Sr2AlNbO6 in P4/mmm by DFT (r2SCAN) -> calculated E<sub>g</sub> 0.86 eV